Computed values

crystal, symmetry, method, calculated DD-RSH-CAM E_g(min. direct) − E_g(fundamental) [eV], reciprocal screening length [Å⁻¹]
ordered Mg0.5Zn0.5O, "P3m1, No. 156", DD-RSH-CAM with spin-orbit coupling, 0.00, 1.37